Computed values

When a-HfO2–Al2O3 (82.4 mol% HfO2, 17.6 mol% Al2O3) is calculated with r2SCAN+rVV10 (remark: a learned potential made the glass), the harmonic heat capacity (500 K) is 0.383 J/(g K) and the harmonic heat capacity (600 K) is 0.398 J/(g K). When a-C20H8N8Si64 (ρ = 2.433 g/cm³) is calculated with r2SCAN+rVV10 (remark: a learned potential made the glass; this method failed its lab check; its conductivities tend to be low), the Allen-Feldman thermal conductivity at 300 K is 0.778 W/(m K) and the thermal diffusivity at 300 K is 0.423 mm²/s. We ran r2SCAN on Ga(Zn) in a-O60Zn20Sn20 (average over substitution sites, Fermi energy at E_v, relative to hcp zinc and alpha-gallium) (remark: the same calculation in HSE06 failed its lab check; a learned potential made the glass) and found that its formation energy (charge +1) is -2.35 eV. We ran r2SCAN on amorphous Si49Sr26Mg25 oxide (remark: a learned potential made the glass) and found that its formation energy is -3.050 eV/atom. We ran r2SCAN with HSE06's shift on a-HfO2–Y2O3–Ta2O5 (61.1 mol% HfO2, 25 mol% Y2O3, 13.9 mol% Ta2O5) (remark: a learned potential made the glass) and found that its theoretical Tauc gap is 5.199 eV and its refractive index at 633 nm is 2.062. We ran HSE06 on N(i) in a-Al50N50 (avg. over sites) (remark: this method missed its lab check in oxides; a learned potential made the glass; only 3 of 6 sites gave a value) and found that its vertical level above valence band (charge -2 to -1) is 0.59 eV and its vertical level below conduction band (charge -2 to -1) is 2.93 eV. We ran r2SCAN+rVV10 on a-Hf0.79Zr0.21O1.8N0.14 (remark: a learned potential made the glass; this method failed its lab check; its conductivities tend to be low) and found that its Allen-Feldman thermal conductivity (600 K) is 1.02 W/(m K). When Fe39Co34B27 metallic glass (at.%) is calculated with r2SCAN (remark: a learned potential made the glass), the harmonic heat capacity (100 K) is 0.224 J/(g K), the harmonic heat capacity (150 K) is 0.328 J/(g K), the harmonic heat capacity (200 K) is 0.395 J/(g K), the harmonic heat capacity (250 K) is 0.439 J/(g K), the harmonic heat capacity (300 K) is 0.469 J/(g K) and the harmonic heat capacity (400 K) is 0.504 J/(g K). When a-SnO2-ZnO (molar ratio 79:21) is calculated with r2SCAN with HSE06's shift (remark: a learned potential made the glass), the refractive index at 633 nm is 2.056. We ran r2SCAN+rVV10 on a-C83H17 (ρ = 1.867 g/cm³) (remark: a learned potential made the glass; this method failed its lab check; its conductivities tend to be low) and found that its Allen-Feldman thermal conductivity (100 K) is 0.373 W/(m K), its Allen-Feldman thermal conductivity (150 K) is 0.633 W/(m K), its Allen-Feldman thermal conductivity (200 K) is 0.882 W/(m K), its Allen-Feldman thermal conductivity (250 K) is 1.10 W/(m K), its Allen-Feldman thermal conductivity (400 K) is 1.59 W/(m K) and its Allen-Feldman thermal conductivity (500 K) is 1.78 W/(m K). We ran r2SCAN+rVV10 on a-C6H22N7Si65 (ρ = 2.010 g/cm³) (remark: a learned potential made the glass; the alloy has partly unmixed) and found that its harmonic heat capacity (500 K) is 0.984 J/(g K) and its harmonic heat capacity (600 K) is 1.03 J/(g K). We ran r2SCAN+rVV10 on amorphous As33Ga12Se55 (remark: a learned potential made the glass) and found that its harmonic heat capacity (100 K) is 0.225 J/(g K), its harmonic heat capacity (150 K) is 0.269 J/(g K), its harmonic heat capacity (200 K) is 0.291 J/(g K), its harmonic heat capacity (250 K) is 0.303 J/(g K), its harmonic heat capacity (300 K) is 0.309 J/(g K) and its harmonic heat capacity (400 K) is 0.316 J/(g K). We ran r2SCAN+rVV10 on a-SnO2–ZnO–Al2O3–Ga2O3 (49.7 mol% SnO2, 32 mol% ZnO, 14.8 mol% Al2O3, 3.6 mol% Ga2O3) (remark: a learned potential made the glass) and found that its Cahill-Pohl minimum thermal conductivity at 300 K is 1.0 W/(m K), its Cahill-Pohl minimum thermal conductivity at high temperature is 1.2 W/(m K), its longitudinal speed of sound is 5.44 km/s and its transverse speed of sound is 2.90 km/s. When a-La2O3–Al2O3–SiO2 (37.6 mol% La2O3, 33.3 mol% Al2O3, 29.1 mol% SiO2) is calculated with HSE06 (remark: a learned potential made the glass), the theoretical gap with tail states is 5.413 eV. We ran r2SCAN+rVV10 on amorphous In34Sn29Zn29Zr8 oxide (remark: a learned potential made the glass; this method failed its lab check; its conductivities tend to be low) and found that its Allen-Feldman thermal conductivity (600 K) is 0.948 W/(m K). We ran r2SCAN+rVV10 on a-ZnO–GeO2–Ga2O3–WO3 (51.1 mol% ZnO, 31.9 mol% GeO2, 6.4 mol% Ga2O3, 10.6 mol% WO3) (remark: a learned potential made the glass) and found that its electronic dielectric constant is 3.55 and its static dielectric constant is 11.2. We ran r2SCAN+rVV10 on a-Al2O3–ZrO2 (57.5 mol% Al2O3, 42.5 mol% ZrO2) (remark: a learned potential made the glass; this method failed its lab check; its conductivities tend to be low) and found that its Allen-Feldman thermal conductivity (100 K) is 0.498 W/(m K), its Allen-Feldman thermal conductivity (150 K) is 0.771 W/(m K), its Allen-Feldman thermal conductivity (200 K) is 0.983 W/(m K), its Allen-Feldman thermal conductivity (250 K) is 1.14 W/(m K), its Allen-Feldman thermal conductivity (400 K) is 1.40 W/(m K) and its Allen-Feldman thermal conductivity (500 K) is 1.49 W/(m K). We ran r2SCAN+rVV10 on a-Ta2O5–BaO (55 mol% Ta2O5, 45 mol% BaO) (remark: a learned potential made the glass) and found that its density is 7.086 g/cm³, its Young's modulus is 68.316 GPa, its mean coordination of the cations is 6.409, its mean bond length is 2.288 Å and its formation energy is -3.171 eV/atom. When a-Ge19Sb25Se56 (at.%) is calculated with r2SCAN+rVV10 (remark: a learned potential made the glass; this method failed its lab check; its conductivities tend to be low), the Allen-Feldman thermal conductivity at 300 K is 0.160 W/(m K) and the thermal diffusivity at 300 K is 0.120 mm²/s. We ran r2SCAN+rVV10 on amorphous Ge28Se39S33 (remark: a learned potential made the glass; this method failed its lab check; its conductivities tend to be low) and found that its Allen-Feldman thermal conductivity at 300 K is 0.142 W/(m K) and its thermal diffusivity at 300 K is 0.112 mm²/s. When amorphous Si70Y18B12 oxynitride with 57% N is calculated with r2SCAN with HSE06's shift (remark: a learned potential made the glass), the theoretical Tauc gap is 4.419 eV and the refractive index at 633 nm is 1.898. When a-La2O3–TiO2–Ta2O5 (30.3 mol% La2O3, 48.5 mol% TiO2, 21.2 mol% Ta2O5) is calculated with r2SCAN+rVV10 (remark: a learned potential made the glass), the density is 6.16 g/cm³. We ran r2SCAN+rVV10 on a-Al2O3–MgO–SiO2 (44.9 mol% Al2O3, 33.3 mol% MgO, 21.7 mol% SiO2) (remark: a learned potential made the glass) and found that its density is 2.982 g/cm³, its Young's modulus is 133.146 GPa, its mean coordination of the cations is 4.479, its mean bond length is 1.833 Å and its formation energy is -3.133 eV/atom. We ran r2SCAN+rVV10 on a-In2O3-ZnO-SnO2 (molar ratio 24.2:39.8:36) (remark: a learned potential made the glass) and found that its Cahill-Pohl minimum thermal conductivity at 300 K is 0.91 W/(m K), its Cahill-Pohl minimum thermal conductivity at high temperature is 1.0 W/(m K), its longitudinal speed of sound is 4.98 km/s and its transverse speed of sound is 2.50 km/s.